First-principles data

We ran rev-vdW-DF2 on the (010) surface of IrNiGeSi [Pmc21] (11.8 Å film) (remark: doubtful) and found that its D(E) averaged from about 0.2 eV below to about 0.2 eV above E_F is 0.340 states/eV per atom.
When a sheet of CrPCl [P3m1] (4 layers) is calculated with LDA (remark: doubtful), the E_vac − E_F is 6.3 eV.
When the neutral point defect Se_Hf in MoHfSe₃Te [P3m1, trigonal] (vs. pure elements, 24 atoms/cell) is calculated with r²SCAN+rVV10, the E_f is 3.3 eV.
When the point defect C_P (next to 4 Ga) in AlGa₅P₆ [C222, orthorhombic] (1/12 substitution) is calculated with rSCAN (remark: doubtful: it includes the strain energy of another functional's geometry), the energy of substitution is 3.1 eV.
When IrTeSe [Cm] is calculated with r²SCAN+rVV10 (remark: doubtful: it includes the strain energy of another functional's geometry), the E_mix (ref. IrTe₂ and IrSe₂, both C2/m) is 20.14 meV per atom.
We ran PET-OMAD-S (machine-learned potential) on In2PBr [Pmn21] and found that its formation energy per atom is -0.2 eV/atom.
When the (010) face of NiCo₃Si₂ [P2₁/m, monoclinic] (t_film = 3.7 Å) is calculated with revPBE, the E_vac − E_F is 4.6 eV.
We ran PBE on the (010) face of alpha-vanadium pentoxide [Pmmn, orthorhombic] (t_film = 5.8 Å) and found that its conduction band minimum below the vacuum level is 5.0 eV. Experiment gives V2O5 (Pmmn) an electron affinity of 6.46 eV.
When ZrPtS2Te2 [Pm] is calculated with rev-vdW-DF2, the formation energy per atom is -0.8 eV/atom.
We ran PET-MAD-S 1.6 (machine-learned potential) on the (110) face of delta-titanium nitride (t_film = 8.9 Å) and found that its surface formation energy is 3.0 J/m2.
When In3AlGa2Sb6 [C2] is calculated with PET-OMAD-S (machine-learned potential), the volume per atom is 32 Å³/atom.
When TiTaNbC3 [P3m1] is calculated with PBE, the D(E) averaged from about 0.4 eV below to about 0.4 eV above E_F is 0.313 states/eV per atom.
When the neutral point defect Ti_Pt (next to 1 Ge, 3 Si and 4 Ti) in ordered TiPtGe₀.₅Si₀.₅ [R3m, rhombohedral] (vs. pure elements, 24 atoms/cell) is calculated with PBEsol, the E_f is 4.8 eV.
We ran LDA on LiSbO₂ [P4mm, tetragonal] (remark: doubtful: it relaxed to a cell whose proportions differ from the given one's by over 8%) and found that its volume per atom is 13 Å³/atom.
We ran r2SCAN on CuAu-ordered Al₀.₅Ga₀.₅As and found that its E_mix (ref. AlAs and GaAs, both F4̄3m) is 3.522 meV per atom.
When sodium chromate [Cmcm, orthorhombic] is calculated with PBEsol (remark: doubtful), the electron effective mass m* is 3.91 mₑ.